Calculated properties

amorphous 3:2:1 indium-gallium-zinc oxide, O atom (neighbours In at 2.07 Å (which has 5 O), In at 2.16 Å (5 O), In at 2.17 Å (5 O), In at 2.30 Å (5 O)), pristine, quenched model 6, 1 eV broadening, energies calibrated against the measured ZnO peak; r2SCAN with half a core hole (remark: such values missed their lab check; a learned potential made the glass); O K-edge absorption onset at a cross section of 0.25 Mb 531.61 eV; centroid energy of the O K-edge absorption spectrum between 528 and 548 eV 538.53 eV; O K-edge XANES peak energy (peak 1 of 2) 533.2 eV; photon energy of O K-edge absorption peak 2 of 2 538.3 eV
ClF3 on unpassivated, bare Pd(111), coverage 0.95 per nm², reacted: split into Cl (on Pd) and 3 × F (on Pd), 3 Cl-F bonds opened; r2SCAN+rVV10; shortest interfacial Cl-Pd bond, adsorbate Cl to substrate Pd 2.40 Å; shortest interfacial F-Pd bond, adsorbate F to substrate Pd 2.13 Å
HfO2 in Pca21, substitutional Zr on the Hf site, N↑ − N↓ equivalent to 0 μB at q = 0 and 1 μB at q = -1; r2SCAN + one-dimensional multiphonon theory with HSE06 coupling (remark: from an extrapolated curve; such values missed their lab check badly, and real capture can be far faster); direct NMP electron capture cross section, 300 K, charge state 0 2.9e-16 cm²
otherwise clean (110)-oriented InP surface, reaction In(CH3)2* → InCH3* + CH3* (decomposition of an adsorbed fragment; the group's CH3 moves to a surface In atom that is bonded to its site, and its In atom bonds to a surface In atom that is bonded to its site) at two bonded surface atoms (In-CH3 and P-In(CH3)2), 1.47 nm² simulation cell; RPBE//r2SCAN+rVV10 (remark: not checked against measurements; the surface rearranged as it relaxed); reaction energy, E(products) − E(reactants) 0.01 eV
non-crystalline GeSe2, one HF molecule, site of lowest insertion energy in one supercell, nearest atom of the unperturbed glass 3.02 Å from its center, tightest contact H–Se 2.25 Å; r2SCAN on r2SCAN+rVV10 geometries (remark: not checked against measurements; a learned potential made the glass); solution energy (relative to the free gas, negative if bound) -0.32 eV
gas-phase dissociative ionization e⁻ + InCl2(NMe3) → InCl2 + NMe3⁺ + 2 e⁻; CCSD(T)//ωB97X-D3(BJ) (remark: not checked against measurements); 0 K thermochemical threshold energy 9.04 eV
unpassivated silicon (100) in the p(2×2) tilted-dimer structure, C atom (bonded to 3 H and C; one of 4 alike) of intact adsorbed Hf(NEtMe)4, surface concentration Γ = 0.42 nm⁻²; r2SCAN ΔSCF on r2SCAN+rVV10 geometries (remark: not checked against measurements); C 1s CLS (ref.: C bonded to 3 H and 1 C in gaseous Hf(NMeEt)4) 0.20 eV; ΔE_IS(C 1s) vs. C bonded to 3 H and C in gaseous Hf(NEtMe)4 1.22 eV; final-state (screening) contribution to the C 1s core-level shift relative to C bonded to 3 H and C in gaseous Hf(NEtMe)4 -1.02 eV
SiH4/HfSi(210) (Si termination, lattice parameters b < c < a); rev-vdW-DF2; zero-point energy change on adsorption (ΔZPE) 0.05 eV; net charge of the adsorbed species by Bader analysis -0.58 e; work function change upon adsorption at one adsorbate per 1.07 nm² 0.20 eV; highest adsorbate normal-mode frequency (harmonic approximation) 2121 cm⁻¹
orthorhombic Sb2Se3 in Pnma, substitutional Hf on the Sb site, 4c site, 5-fold coordinated by selenium, average site–Se distance 2.84 Å; HSE06 hybrid DFT (remark: this method missed its lab check); highest stable defect charge state 1 e; lowest stable charge state -1 e
ZrC in Fm-3m, vacancy-mediated Co diffusion, substitutional on the Zr site, paired with a Zr vacancy, chemical potentials limited by the elemental phases or spontaneous vacancy formation, competing compounds neglected; r2SCAN meta-GGA (remark: this method missed its lab check; a lower path may be missing; diffusion in real samples may be far faster); Zr-rich activation energy for diffusion via equilibrium vacancies 9.25 eV; C-rich activation energy for diffusion via equilibrium vacancies 8.11 eV
α-Al2O3, substitutional Pt on the Al site, most stable configuration of each charge state; HSE06 hybrid DFT (remark: the supercell may bias an open shell's anisotropy; not checked against measurements); Fermi level above E_V at which the stable charge state changes between 0 and -1, for a hydrostatic volume change of -1.5% 4.870 eV; Fermi level above E_V at which the stable charge state changes between 0 and -1, for a hydrostatic volume change of +1.5% 4.704 eV; defect level E(0/-1) − E_v, (001) biaxial strain of -2% 4.924 eV; defect level E(0/-1) − E_v, (001) biaxial strain of +2% 4.434 eV; (0/-1) charge transition level above the VBM at -1% strain under uniaxial stress along [100], most favorable defect orientation 4.842 eV; (0/-1) charge transition level above the VBM at +1% strain under uniaxial stress along [100], most favorable defect orientation 4.756 eV
amorphous Ga-Zn-O with Ga:Zn = 1:5, Zn atom (bonded to 4 O at 1.89 to 2.03 Å), defect-free quenched configuration #6; r2SCAN with semicore states (remark: such values missed their lab check; a learned potential made the glass); C_Q(⁶⁷Zn) -23.5 MHz